First-principles data

Calculations on monoclinic Pt4Pd [C2/m] (+0.5% biaxial strain in the (001) plane ({311} of the parent cubic lattice)) with DFT (PBEsol) (remark: doubtful) yield a density of states N(E) averaged over approximately EF ± 0.4 eV of 1.503 states/eV per atom.

Calculations on indium incorporated on the tin sublattice (next to 3 Ge and 1 Si) in trigonal Sn2SiGe3 [P3m1] (1/8 substitution) with LAK yield a density of states N(E) averaged over approximately EF ± 0.4 eV of 0.131 states/eV per atom.

Calculations on Sb substituting for Mg (next to 6 Te) in CdMg4SeTe4 [R-3m] (25% Sb) with DFT-LDA yield a density of states N(E) averaged over approximately EF ± 0.4 eV of 0.197 states/eV per atom.

Calculations on Heusler LiPd2Ge with DFT (PBEsol) yield a density of states N(E) averaged over approximately EF ± 0.4 eV of 0.460 states/eV per atom.

With PW91, we obtain for ScTaPb2Ge2 [C2] a density of states N(E) averaged over approximately EF ± 0.4 eV of 0.481 states/eV per atom.

Calculations on a neutral C vacancy in Ti4CN3 [P-3m1] (32-atom cell) with PW91 yield a density of states N(E) averaged over approximately EF ± 0.4 eV of 0.345 states/eV per atom.

Calculations on tetragonal CuZnO2 [P-4m2] with DFT (PBEsol) yield a density of states N(E) averaged over approximately EF ± 0.4 eV of 0.476 states/eV per atom, an electron spin polarization in an energy window around EF of -83.69 % and a largest local magnetic moment (spin contribution) of 0.585 μB.

Calculations on orthorhombic LaY2S3 [Immm] with DFT (PBE) yield a density of states N(E) averaged over approximately EF ± 0.4 eV of 0.499 states/eV per atom, a free-carrier plasma energy averaged over all directions of 5.818 eV, a directionally averaged resistivity–mean free path product of 11.34 10⁻¹⁶ Ω m² and a mixing energy relative to LaS and YS in the Fm-3m structure of 15.28 meV atom⁻¹.

Calculations on tantalum incorporated on the zirconium sublattice in monoclinic ZrTiSi2 [P21/m] (25% Ta substitution) with revPBE yield a density of states N(E) averaged over approximately EF ± 0.4 eV of 0.370 states/eV per atom.

Calculations on the neutral boron interstitial in cubic TaV4Mo [F-43m] (supercell of 24 atoms) with DFT (PBE) yield a density of states N(E) averaged over approximately EF ± 0.4 eV of 0.728 states/eV per atom.

With DFT (PBE), we obtain for the neutral molybdenum vacancy in trigonal TaMoN2 [P-3m1] (supercell of 36 atoms) a density of states N(E) averaged over approximately EF ± 0.4 eV of 0.349 states/eV per atom.

Calculations on Al [R-3m] with WC yield a density of states N(E) averaged over approximately EF ± 0.4 eV of 0.242 states/eV per atom.

With r2SCAN meta-GGA, we obtain for Se substituting for N (site 4 of 6) in HfZr4TiN6 [Cm] (8.33% Se) a density of states N(E) averaged over approximately EF ± 0.4 eV of 0.321 states/eV per atom.

With DFT (PBEsol), we obtain for tetragonal CdSnHg2Te4 [P4/mmm] a density of states N(E) averaged over approximately EF ± 0.4 eV of 0.381 states/eV per atom.

With DFT (PBE), we obtain for tetragonal PtCuAl4 [I422] a density of states N(E) averaged over approximately EF ± 0.4 eV of 0.364 states/eV per atom.

With DFT (PBEsol), we obtain for Zn substituting for Pd in PdCu3 [R-3m] (under -1% of biaxial strain in the (111) plane, 25% Zn) a density of states N(E) averaged over approximately EF ± 0.4 eV of 0.291 states/eV per atom.

With DFT (PBE), we obtain for Mn2PtNi9 [Cmmm] a density of states N(E) averaged over approximately EF ± 0.4 eV of 1.249 states/eV per atom, an electron spin polarization in an energy window around EF of -17.22 % and a largest local magnetic moment (spin contribution) of 3.112 μB.

With r2SCAN meta-GGA, we obtain for P substituting for N in CaN2 [I4/mmm] (1 in 16) a density of states N(E) averaged over approximately EF ± 0.4 eV of 0.442 states/eV per atom.

Calculations on lanthanum incorporated on the calcium sublattice in 6R-CaSi2 (1/8 substitution) with PBE+D3(BJ) yield a density of states N(E) averaged over approximately EF ± 0.4 eV of 0.242 states/eV per atom.

With DFT (PBEsol), we obtain for the neutral niobium vacancy in trigonal Nb2C [P-3m1] (27-atom simulation cell, -1% equibiaxial strain parallel to (0001)) a density of states N(E) averaged over approximately EF ± 0.4 eV of 0.563 states/eV per atom.

Calculations on the neutral hydrogen interstitial in hcp Re [P63/mmc] (supercell of 48 atoms) with DFT (PBEsol) yield a density of states N(E) averaged over approximately EF ± 0.4 eV of 0.787 states/eV per atom.

Calculations on a neutral copper-on-gold antisite defect in hexagonal AuCuSn2 [P-6m2] (supercell of 32 atoms) with DFT (PBEsol) (remark: doubtful) yield a density of states N(E) averaged over approximately EF ± 0.4 eV of 0.314 states/eV per atom.

Calculations on orthorhombic PdNiZn2 [Pmmm] with DFT (PBEsol) yield a density of states N(E) averaged over approximately EF ± 0.4 eV of 0.326 states/eV per atom.

With r2SCAN meta-GGA, we obtain for carbon incorporated on the boron sublattice (site 2 of 3) in hexagonal MoB2 [P63/mmc] (12.5% C substitution) a density of states N(E) averaged over approximately EF ± 0.4 eV of 0.399 states/eV per atom.